First-principles data

Calculations on HfTi₃Ir₄GeSb₃ (#160) with r²SCAN yield a phonon-limited resistivity at 300 K along the most conductive direction (r2SCAN) of 158.63 μΩ-cm, a r2SCAN electrical resistivity anisotropy ratio (max/min) of 1.51, a phonon-limited resistivity at 77 K from the Ziman formula (r2SCAN) of 24.34 μΩ-cm, a phonon-limited temperature coefficient of resistivity α (r2SCAN, 300 K) of 0.371 % per K, a τ_Drude (300 K, r2SCAN) of 8.2 fs and a Drude plasma frequency calculated with r2SCAN of 1.82 eV.

With r²SCAN, we obtain for ScCoAlSi (Cmc21) a phonon-limited resistivity at 300 K along the most conductive direction (r2SCAN) of 14.77 μΩ-cm, a r2SCAN electrical resistivity anisotropy ratio (max/min) of 2.60, a phonon-limited resistivity at 77 K from the Ziman formula (r2SCAN) of 2.58 μΩ-cm, a phonon-limited temperature coefficient of resistivity α (r2SCAN, 300 K) of 0.390 % per K, a τ_Drude (300 K, r2SCAN) of 14.0 fs and a Drude plasma frequency calculated with r2SCAN of 3.76 eV.

With r²SCAN, we obtain for Hf₃Be₂C₄ (#166) a phonon-limited resistivity at 300 K along the most conductive direction (r2SCAN) of 12.59 μΩ-cm.

Calculations on DyPtAl (Pnma) with r²SCAN yield a phonon-limited resistivity at 300 K along the most conductive direction (r2SCAN) of 27.65 μΩ-cm.

Calculations on Li₄B₃C₅ (#35) with r²SCAN yield a phonon-limited resistivity at 300 K along the most conductive direction (r2SCAN) of 4.87 μΩ-cm.

With r²SCAN, we obtain for Lu3Sc4MgIr8 (P4/mmm) a phonon-limited resistivity at 300 K along the most conductive direction (r2SCAN) of 2.68 μΩ-cm.

Calculations on CaMg₂ (#227) with r²SCAN yield a phonon-limited resistivity at 300 K along the most conductive direction (r2SCAN) of 9.32 μΩ-cm, a r2SCAN electrical resistivity anisotropy ratio (max/min) of 1.00, a phonon-limited resistivity at 77 K from the Ziman formula (r2SCAN) of 1.31 μΩ-cm, a phonon-limited temperature coefficient of resistivity α (r2SCAN, 300 K) of 0.367 % per K, a τ_Drude (300 K, r2SCAN) of 18.8 fs and a Drude plasma frequency calculated with r2SCAN of 5.28 eV.

Calculations on DyCdGa (#189) with r²SCAN yield a phonon-limited resistivity at 300 K along the most conductive direction (r2SCAN) of 23.98 μΩ-cm, a r2SCAN electrical resistivity anisotropy ratio (max/min) of 3.27, a phonon-limited resistivity at 77 K from the Ziman formula (r2SCAN) of 8.21 μΩ-cm, a phonon-limited temperature coefficient of resistivity α (r2SCAN, 300 K) of 0.351 % per K, a τ_Drude (300 K, r2SCAN) of 36.2 fs and a Drude plasma frequency calculated with r2SCAN of 1.74 eV.

Calculations on MgCu2-type PrNi₂ with r²SCAN yield a phonon-limited resistivity at 300 K along the most conductive direction (r2SCAN) of 22.64 μΩ-cm.

With r²SCAN, we obtain for Li4Mg2GaAl (P-4m2) a phonon-limited resistivity at 300 K along the most conductive direction (r2SCAN) of 8.61 μΩ-cm, a r2SCAN electrical resistivity anisotropy ratio (max/min) of 1.16, a phonon-limited resistivity at 77 K from the Ziman formula (r2SCAN) of 1.14 μΩ-cm, a phonon-limited temperature coefficient of resistivity α (r2SCAN, 300 K) of 0.387 % per K, a τ_Drude (300 K, r2SCAN) of 14.3 fs and a Drude plasma frequency calculated with r2SCAN of 6.15 eV.

Calculations on Ta3NbV6Ge2 (P3m1) with r²SCAN yield a phonon-limited resistivity at 300 K along the most conductive direction (r2SCAN) of 81.69 μΩ-cm, a r2SCAN electrical resistivity anisotropy ratio (max/min) of 1.60, a phonon-limited resistivity at 77 K from the Ziman formula (r2SCAN) of 15.73 μΩ-cm, a phonon-limited temperature coefficient of resistivity α (r2SCAN, 300 K) of 0.369 % per K, a τ_Drude (300 K, r2SCAN) of 4.5 fs and a Drude plasma frequency calculated with r2SCAN of 3.17 eV.

With r²SCAN, we obtain for HfTa₂Nb₅ (#123) a phonon-limited resistivity at 300 K along the most conductive direction (r2SCAN) of 38.17 μΩ-cm, a r2SCAN electrical resistivity anisotropy ratio (max/min) of 1.71, a phonon-limited resistivity at 77 K from the Ziman formula (r2SCAN) of 8.65 μΩ-cm, a phonon-limited temperature coefficient of resistivity α (r2SCAN, 300 K) of 0.348 % per K, a τ_Drude (300 K, r2SCAN) of 2.3 fs and a Drude plasma frequency calculated with r2SCAN of 6.88 eV.